Hf2Pt3Se5Te5 [Cm], substitutional Cl on the Se site (site 1 of 5), 1 in every 10 substituted by r²SCAN → N(E) within ~0.4 eV of E_F 0.199 states/eV per atom
Au2Cu4Sn5Bi [P3m1], neutral Au vacancy (site 1 of 2), 36-atom cell by rVV10 → N(E) within ~0.4 eV of E_F 0.373 states/eV per atom
Nb5WCN5 [Cm], neutral N-site vacancy (site 3 of 5), 36-atom host supercell by r²SCAN → N(E) within ~0.4 eV of E_F 0.241 states/eV per atom
GeSiCSn [Pmm2], substitutional B on the C site (next to 4 Sn), 1 in every 8 substituted by PBEsol → N(E) within ~0.4 eV of E_F 0.152 states/eV per atom
CrPt2Ni [P4/mmm], Co substituting for Cr, 1 in 8 by r²SCAN → N(E) within ~0.4 eV of E_F 0.921 states/eV per atom, spin polarisation of the electronic states near the Fermi level 13.76 %, total spin magnetic moment of the cell 31.07 μ_B, maximum atom-resolved spin moment 3.146 μ_B
Zr4ZnO2 [P21/m], neutral Zr vacancy (16-fold site), 28-atom cell by SG4 → N(E) within ~0.4 eV of E_F 0.483 states/eV per atom
MnIn2SnO6 [R-3] by r²SCAN+rVV10 (remark: not the ground state) → N(E) within ~0.4 eV of E_F 0.137 states/eV per atom, spin polarisation of the electronic states near the Fermi level 98.41 %, maximum atom-resolved spin moment 4.402 μ_B
Heusler TmPd2In by PBEsol → N(E) within ~0.4 eV of E_F 2.078 states/eV per atom, spin polarisation of the electronic states near the Fermi level -75.49 %, maximum atom-resolved spin moment 1.454 μ_B
Ag3In [C2/m] by PBEsol → N(E) within ~0.4 eV of E_F 0.301 states/eV per atom
Hf3Cu4Si2 [P-62m], neutral Cu-site vacancy (9-fold site), 27-atom host supercell by r²SCAN+SOC → N(E) within ~0.4 eV of E_F 0.348 states/eV per atom
AgTaS3 [Cmcm], substitutional Mg on the Ag site, 1 in every 6 substituted by PBEsol → N(E) within ~0.4 eV of E_F 0.148 states/eV per atom
Hf4Zr3C2N5 [Cm], S substituting for C (next to 3 Hf and 3 Zr), 1 in 6 by optPBE-vdW → N(E) within ~0.4 eV of E_F 0.298 states/eV per atom
Rh7Sn [Fm-3m] by PBEsol → N(E) within ~0.4 eV of E_F 1.094 states/eV per atom
V2W3C2N3 [P3m1], substitutional Sb on the W site (site 3 of 3), 1 in every 12 substituted by HSE06 → N(E) within ~0.4 eV of E_F 0.176 states/eV per atom
HfV3In2C2 [P3m1] by r²SCAN+SOC → N(E) within ~0.4 eV of E_F 0.621 states/eV per atom
Co6Pd [P-3m1], Pt substituting for Co (site 2 of 6), 8.33% Pt by r²SCAN → N(E) within ~0.4 eV of E_F 0.848 states/eV per atom, spin polarisation of the electronic states near the Fermi level -67.89 %, total spin magnetic moment of the cell 20.8 μ_B, maximum atom-resolved spin moment 2.096 μ_B
HfTi4NbN6 [Pm], neutral interstitial B atom, 24-atom host supercell by rev-vdW-DF2 → N(E) within ~0.4 eV of E_F 0.403 states/eV per atom
MgAgO2 [Cmmm] by r²SCAN → N(E) within ~0.4 eV of E_F 0.264 states/eV per atom, Hill-averaged shear modulus G_H 51.99 GPa, Hill Young's modulus E_H 138.7 GPa, Poisson's ratio (Voigt–Reuss–Hill average) 0.334, isotropic aggregate V_P 5.999 km s⁻¹, aggregate shear-wave velocity V_S 2.996 km s⁻¹
NaCl-type gallium phosphide by MN12-SX (remark: doubtful: the k-mesh, or the interpolation on it, may be too coarse) → N(E) within ~0.4 eV of E_F 0.406 states/eV per atom
CsCl-type iron monosilicide, substitutional Ga on the Fe site, 1 in every 16 substituted by r²SCAN → N(E) within ~0.4 eV of E_F 0.655 states/eV per atom
TaV2Ru [F-43m] by r²SCAN+SOC → N(E) within ~0.4 eV of E_F 0.755 states/eV per atom
Mg9InSn2 [P4/mmm] by rMS-RPBEl → N(E) within ~0.4 eV of E_F 0.388 states/eV per atom
CrNi2Rh [P4/mmm] by PBEsol → N(E) within ~0.4 eV of E_F 1.218 states/eV per atom, spin polarisation of the electronic states near the Fermi level 52.53 %, maximum atom-resolved spin moment 1.800 μ_B
epsilon-dititanium nitride, substitutional vanadium on the Ti site, V doping level: 25% by HSE06 (remark: doubtful: the average over energy may be far from the value at the Fermi level itself, and can even change the other way) → N(E) within ~0.4 eV of E_F 0.407 states/eV per atom